Simulation summary

The reaction Si-O + HF → Si-F + H-O of one molecule with one Si-O bond in low-density a-SiO2 (at one 1.63 Å bond picked for a low product, with the attacked Si bonded to 4 O, and the leaving O to 2 Si at an angle of 160° to the bond, with the molecule beside it, before it reacts) was studied in r2SCAN+rVV10 (remark: the glass is a bond-switching model), where its distance from the attacked Si to the leaving O equals 1.63 Å, its distance from the attacked Si to the molecule's F equals 2.88 Å, its distance from the molecule's F to the transferred H equals 0.95 Å and its distance from the leaving O to the transferred H equals 3.27 Å.
The reaction Si-O + H2 → Si-H + H-O of one molecule with one Si-O bond in borophosphosilicate glass with three B and two P to 14 Si (modelled as Si28B6P4O75) (at one 1.62 Å bond picked for a low product, with the attacked Si bonded to 4 O, and the leaving O to 1 B and 1 Si at an angle of 121° to the bond, in the product) was studied in r2SCAN+rVV10 (remark: the glass is a bond-switching model; other bonds change too), where its distance from the attacked Si to the leaving O equals 2.99 Å, its distance from the attacked Si to the molecule's attacking H equals 1.45 Å, its distance from the molecule's attacking H to the transferred H equals 3.32 Å and its distance from the leaving O to the transferred H equals 0.97 Å.
Within r2SCAN+rVV10, the reaction Si-O + H2O → Si-OH + H-O of one molecule with one Si-O bond in HfSiO4 in the amorphous state (in the reactant complex for cleavage of one typical Si–O bond (length 1.62 Å, Si–O–Si angle 140°, Si center bound to 4 O, departing O to 2 Si)) (remark: a learned potential made the glass; other bonds change too) is found to have a distance from the attacked Si to the leaving O of 1.61 Å, a distance from the attacked Si to the molecule's O of 4.65 Å, a distance from the molecule's O to the transferred H of 0.98 Å and a distance from the leaving O to the transferred H of 4.52 Å.
The reaction Si-O + HF → Si-F + H-O of one molecule with one Si-O bond in organosilica glass (SiCOH) with equimolar CH3 and Si (model composition Si22C22O33H66) (in the product formed at one typical bond 1.63 Å long, which had 3 O and 1 C around the attacked silicon and 2 Si around the outgoing oxygen at 148° to the bond) was studied in r2SCAN+rVV10 (remark: the glass is a bond-switching model), where its distance from the attacked Si to the leaving O equals 3.01 Å, its distance from the attacked Si to the molecule's F equals 1.60 Å, its distance from the molecule's F to the transferred H equals 3.00 Å and its distance from the leaving O to the transferred H equals 0.97 Å.
Within r2SCAN+rVV10, the reaction Si-O + NH3 → Si-NH2 + H-O of one molecule with one Si-O bond in Si27C18O45H54 model of organosilicate glass (SiCOH) with a methyl-to-silicon ratio of 2:3 (post-reaction structure for a 1.61 Å scissile bond chosen as representative, where the attacked silicon had 4 O ligands and the leaving oxygen bound 2 Si at 139° to the bond) (remark: the glass is a bond-switching model) is found to have a distance from the attacked Si to the leaving O of 4.07 Å, a distance from the attacked Si to the molecule's N of 1.70 Å, a distance from the molecule's N to the transferred H of 1.93 Å and a distance from the leaving O to the transferred H of 0.98 Å.
Within r2SCAN+rVV10, the reaction Si-O + NH3 → Si-NH2 + H-O of one molecule with one Si-O bond in fluorosilicate glass (SiOF) with 7% F (modelled as Si36F8O68) (at one 1.62 Å bond picked as typical, with the attacked Si bonded to 4 O, and the leaving O to 2 Si at an angle of 142° to the bond, in the product) (remark: the glass is a bond-switching model) is found to have a distance from the attacked Si to the leaving O of 3.31 Å, a distance from the attacked Si to the molecule's N of 1.71 Å, a distance from the molecule's N to the transferred H of 1.67 Å and a distance from the leaving O to the transferred H of 0.99 Å.
Within r2SCAN+rVV10, the reaction Si-O + NH3 → Si-NH2 + H-O of one molecule with one Si-O bond in MgSiO3 in the amorphous state (at one 1.56 Å bond picked for a low transition state and for a low product, with the attacked Si bonded to 4 O, and the leaving O to 1 Si and 1 Mg at an angle of 135° to the bond, in the product) (remark: a learned potential made the glass; other bonds change too; the attacked bond doesn't fully break) is found to have a distance from the attacked Si to the leaving O of 1.68 Å, a distance from the attacked Si to the molecule's N of 1.89 Å, a distance from the molecule's N to the transferred H of 3.41 Å and a distance from the leaving O to the transferred H of 0.99 Å.
Within r2SCAN+rVV10, the reaction Si-O + H2O → Si-OH + H-O of one molecule with one Si-O bond in ZrSiO4 in the amorphous state (at one 1.67 Å bond picked for a low transition state, with the attacked Si bonded to 4 O, and the leaving O to 1 Si and 2 Zr at angles of 98° and 105° to the bond, with the molecule beside it, before it reacts) (remark: a learned potential made the glass; other bonds change too) is found to have a distance from the attacked Si to the leaving O of 1.67 Å, a distance from the attacked Si to the molecule's O of 3.36 Å, a distance from the molecule's O to the transferred H of 0.99 Å and a distance from the leaving O to the transferred H of 2.87 Å.